| crystal | symmetry | case | theory | remark | result | measured |
|---|---|---|---|---|---|---|
| barium calcium tin antimonide (BaCaSnSb2) | Cmc21 | - | DFT-r2SCAN | - | crystallographic density Dx 4.995 g/cm^3; average nearest-neighbor distance 3.104 Å; cell length a 4.427 Å; b lattice parameter 19.03 Å; lattice parameter c 8.519 Å; average distance from the Sn site to its 4 nearest neighbors 3.196 Å | - |
| indium gallium phosphide (InGa2P3) | C2221 | - | DFT-r2SCAN | - | crystallographic density Dx 4.376 g/cm^3; average nearest-neighbor distance 2.396 Å; cell length a 5.616 Å; b lattice parameter 16.76 Å; lattice parameter c 5.599 Å; average distance from the P site to its 4 nearest neighbors 2.428 Å | - |
| rock salt PbSe | Fm-3m | +1% equibiaxial strain in (110) | r²SCAN+rVV10 | - | crystallographic density Dx 8.108 g/cm^3; average nearest-neighbor distance 3.074 Å; d_min(Pb–first shell) 3.074 Å; distance from Pb to its farthest first-shell neighbor 3.101 Å; strain component in the direction normal to (110) -0.736 % | unstrained PbSe (clausthalite, cubic, Fm-3m): density = 8.1 g/cm³ (single crystal) |
| La4Pt4MgCd intermetallic | C2/m | - | DFT-r2SCAN | - | crystallographic density Dx 10.19 g/cm^3; average nearest-neighbor distance 2.871 Å; cell length a 7.582 Å; b lattice parameter 8.594 Å; lattice parameter c 7.580 Å; conventional unit-cell parameter β 103.6 ° | - |
| AlHfMgN4Sc | P2/m | - | DFT-r2SCAN | - | crystallographic density Dx 6.582 g/cm^3; average nearest-neighbor distance 2.143 Å; cell length a 5.253 Å; b lattice parameter 3.133 Å; lattice parameter c 5.355 Å; conventional unit-cell parameter β 108.8 ° | - |
| BaMgCu | P4/nmm | - | DFT-r2SCAN | - | crystallographic density Dx 4.106 g/cm^3; average nearest-neighbor distance 2.955 Å; cell length a 4.368 Å; lattice parameter c 9.548 Å; average distance from the Cu site to its 4 nearest neighbors 2.737 Å | - |
| Ge2Ir3Pd3Si | Amm2 | - | DFT-r2SCAN | - | crystallographic density Dx 13.41 g/cm^3; average nearest-neighbor distance 2.421 Å; cell length a 3.698 Å; b lattice parameter 11.37 Å; lattice parameter c 6.295 Å; average first-shell bond length around the Ir site 2.735 Å | - |
| Au3NbSe3Te | R3m | - | DFT-r2SCAN | - | crystallographic density Dx 7.630 g/cm^3; average nearest-neighbor distance 2.553 Å; cell length a 8.768 Å; lattice parameter c 10.28 Å; average distance from the Au site to its 6 nearest neighbors 2.769 Å | - |
| CuNb2O6 | P-1 | - | DFT-PBEsol | not the ground state | crystallographic density Dx 5.157 g/cm^3; average nearest-neighbor distance 1.865 Å; cell length a 3.857 Å; b lattice parameter 5.144 Å; lattice parameter c 6.426 Å; average bond length from Nb to its 5 closest atoms 1.963 Å | CuNb2O6 (phase not stated): density = 5.6 g/cm³ |
| LaYPtCu intermetallic | Amm2 | - | DFT-r2SCAN | - | crystallographic density Dx 8.582 g/cm^3; average nearest-neighbor distance 2.880 Å; cell length a 4.513 Å; b lattice parameter 3.900 Å; lattice parameter c 10.70 Å; average distance from the Cu site to its 9 nearest neighbors 2.986 Å | - |
| cobalt vanadium oxide (Co3V2O8) | P-1 | - | DFT-HSE06 | - | crystallographic density Dx 4.165 g/cm^3; average nearest-neighbor distance 1.764 Å; cell length a 5.289 Å; b lattice parameter 5.263 Å; lattice parameter c 6.754 Å; average first-shell bond length around the Co site 2.034 Å | Co3V2O8 (orthorhombic, Cmce): density = 4.7 g/cm³ |
| platinum zinc silicide (PtZnSi) | P4/nmm | - | DFT-r2SCAN | - | crystallographic density Dx 9.698 g/cm^3; average nearest-neighbor distance 2.488 Å; cell length a 4.151 Å; lattice parameter c 5.735 Å; average distance from the Zn site to its 10 nearest neighbors 2.808 Å | - |
| As4HgIn4S | R3m | - | DFT-r2SCAN | - | crystallographic density Dx 5.862 g/cm^3; average nearest-neighbor distance 2.594 Å; cell length a 4.305 Å; lattice parameter c 52.51 Å; average distance from the As site to its 4 nearest neighbors 2.634 Å | - |
| scandium copper aluminum silicide (Sc3CuAl3Si2) | P-62m | - | DFT-r2SCAN | - | crystallographic density Dx 3.702 g/cm^3; average nearest-neighbor distance 2.605 Å; cell length a 6.633 Å; lattice parameter c 3.950 Å; average distance from the Cu site to its 9 nearest neighbors 2.598 Å | - |
| tin lead germanide (Sn8PbGe) | P4/m | - | DFT-PBEsol | - | crystallographic density Dx 7.822 g/cm^3; average nearest-neighbor distance 3.121 Å; cell length a 7.219 Å; lattice parameter c 5.008 Å; average bond length from Pb to its 12 closest atoms 3.408 Å; average bond length from Ge to its 12 closest atoms 3.254 Å | - |
| Au2GeS4Zn | I-42m | - | DFT-r2SCAN | - | crystallographic density Dx 6.479 g/cm^3; average nearest-neighbor distance 2.330 Å; cell length a 5.361 Å; lattice parameter c 11.78 Å; average distance from the Au site to its 4 nearest neighbors 2.498 Å | - |